Within rev-vdW-DF2, CdO42Sn27 (space group R3, #146) is found to have a density of 5.50 g/cm³ and an energy above competing phases of 53 meV/atom.
ScFe2Sn (space group I4/mmm) was studied in r²SCAN, where its density equals 7.12 g/cm³, its energy above competing phases equals 313 meV/atom, its cohesive energy equals 4.19 eV/atom and its states at Fermi level equals 0.90 per eV per atom.
Within r²SCAN, V11S20 (space group C2/m) is found to have a density of 2.82 g/cm³, an energy above competing phases of 45 meV/atom, a cohesive energy of 4.63 eV/atom and a states at Fermi level of 0.24 per eV per atom.
AgKLiSbSe4 (space group I-4, #82) was studied in r2SCAN+rVV10, where its density equals 4.49 g/cm³, its energy above competing phases equals 18 meV/atom and its cohesive energy equals 3.10 eV/atom.
Within r²SCAN, Ba2CsGe4La (space group Pmmn, #59) is found to have a density of 5.28 g/cm³, an energy above competing phases of 69 meV/atom, a cohesive energy of 3.63 eV/atom and a states at Fermi level of 0.57 per eV per atom.
AlIn2N3 (space group Imm2, #44) was studied in r2SCAN+rVV10, where its density equals 6.10 g/cm³, its energy above competing phases equals 49 meV/atom and its cohesive energy equals 4.51 eV/atom.
GeLiS (space group R-3m, #166) was studied in r²SCAN, where its density equals 3.06 g/cm³, its energy above competing phases equals 51 meV/atom and its cohesive energy equals 3.66 eV/atom.
Within r²SCAN, Li7N16Ta11 (space group P2/c, #13) is found to have a density of 11.30 g/cm³, an energy above competing phases of 28 meV/atom, a cohesive energy of 6.43 eV/atom and a states at Fermi level of 0.15 per eV per atom.
C3NTi4 (space group I4/mmm, #139) was studied in r²SCAN, where its density equals 5.04 g/cm³, its energy above competing phases equals -2 meV/atom, its cohesive energy equals 7.05 eV/atom and its states at Fermi level equals 0.22 per eV per atom.
Ba2HfTe4 (space group Pbam, #55) was studied in r2SCAN+rVV10, where its density equals 6.08 g/cm³, its energy above competing phases equals 75 meV/atom and its cohesive energy equals 4.56 eV/atom.
Within GGA-PBEsol, NbWCo2BC (space group Pmc21) is found to have a density of 11.51 g/cm³, an energy above competing phases of 65 meV/atom and a states at Fermi level of 0.20 per eV per atom.
Sr2Zr3N5 (space group P21/m) was studied in r²SCAN, where its density equals 6.11 g/cm³, its energy above competing phases equals 28 meV/atom, its cohesive energy equals 6.08 eV/atom and its states at Fermi level equals 0.17 per eV per atom.
Within r²SCAN, CsN20Si10Ta4W (space group Amm2, #38) is found to have a density of 5.52 g/cm³, an energy above competing phases of 38 meV/atom, a cohesive energy of 6.28 eV/atom and a states at Fermi level of 0.07 per eV per atom.
O3RaSn (space group P6_3/mmc, #194) was studied in r²SCAN, where its density equals 8.33 g/cm³, its energy above competing phases equals 32 meV/atom and its cohesive energy equals 4.98 eV/atom.
Within r²SCAN, Ba2La2O9Si2 (space group P2_1/c, #14) is found to have a density of 5.04 g/cm³, an energy above competing phases of 29 meV/atom and a cohesive energy of 6.53 eV/atom.
Ba6Cu4InLu3O10Se4 (space group Cm, #8) was studied in r²SCAN, where its density equals 7.13 g/cm³, its energy above competing phases equals 6 meV/atom and its cohesive energy equals 5.34 eV/atom.
Within r²SCAN, B4Co3Ir (space group Pm, #6) is found to have a density of 10.37 g/cm³, an energy above competing phases of 59 meV/atom, a cohesive energy of 5.95 eV/atom and a states at Fermi level of 0.19 per eV per atom.
Ga4KNa3Te8 (space group Cc, #9) was studied in r2SCAN+rVV10, where its density equals 4.59 g/cm³, its energy above competing phases equals 14 meV/atom and its cohesive energy equals 3.00 eV/atom.
Within r²SCAN, HfO4Sn (space group P2/c, #13) is found to have a density of 8.27 g/cm³, an energy above competing phases of 29 meV/atom and a cohesive energy of 6.30 eV/atom.
Nb3O6Sn (space group P6_3/mcm, #193) (without spin polarization) was studied in r²SCAN, where its density equals 5.85 g/cm³, its cohesive energy equals 6.28 eV/atom and its states at Fermi level equals 0.257 per eV per atom.
Within r²SCAN, CuNb3O8 (space group P21/c) is found to have a density of 5.63 g/cm³, an energy above competing phases of 18 meV/atom and a cohesive energy of 6.40 eV/atom.
Within r²SCAN, Ga2LaPt (space group Cmcm, #63) is found to have a density of 9.52 g/cm³, an energy above competing phases of 56 meV/atom, a cohesive energy of 4.78 eV/atom and a states at Fermi level of 0.38 per eV per atom.
Within r2SCAN+U, BiLi3O16W4 (space group P2/c, #13) is found to have a density of 7.36 g/cm³.
Be4CdTe5 (space group Imm2, #44) was studied in r2SCAN+rVV10, where its density equals 5.34 g/cm³, its energy above competing phases equals 31 meV/atom and its cohesive energy equals 3.38 eV/atom.
Within r2SCAN+rVV10, AlNaS2 (space group R-3m, #166) is found to have a density of 2.68 g/cm³, an energy above competing phases of 22 meV/atom and a cohesive energy of 4.15 eV/atom.
Within r2SCAN+rVV10, CaHNaO2 (space group Cmcm, #63) is found to have a density of 2.76 g/cm³, an energy above competing phases of 33 meV/atom and a cohesive energy of 4.44 eV/atom.
SrLaAlO4 (space group C2/m) was studied in r²SCAN, where its density equals 5.92 g/cm³, its energy above competing phases equals -14 meV/atom and its cohesive energy equals 6.40 eV/atom. Measurements on SrLaAlO4 (tetragonal, I4/mmm) find a density of 5.93 g/cm³.
Within r²SCAN, N6TaY5 (space group C2/m, #12) is found to have a density of 7.20 g/cm³, an energy above competing phases of 29 meV/atom, a cohesive energy of 6.60 eV/atom and a states at Fermi level of 0.19 per eV per atom.
Within r²SCAN, β-PtO2 (space group Pnnm) is found to have a density of 11.73 g/cm³, an energy above competing phases of -171 meV/atom and a cohesive energy of 4.41 eV/atom. Experiment gives PtO2 (P-3m1) a density of 10.2 g/cm³.
C2KSb (space group P2_1/m, #11) was studied in r²SCAN, where its density equals 3.01 g/cm³, its energy above competing phases equals 47 meV/atom, its cohesive energy equals 4.90 eV/atom and its states at Fermi level equals 0.15 per eV per atom.
Se3Y2 (space group Pnma, #62) was studied in r2SCAN+rVV10, where its density equals 5.66 g/cm³, its energy above competing phases equals -67 meV/atom and its cohesive energy equals 5.55 eV/atom. Measurements on Se3Y2 (Fddd) find a density of 5.13 g/cm³.
GeTa4Te4 (space group Ibam, #72) was studied in r2SCAN+rVV10, where its density equals 9.01 g/cm³, its energy above competing phases equals 15 meV/atom, its cohesive energy equals 5.63 eV/atom and its states at Fermi level equals 0.09 per eV per atom.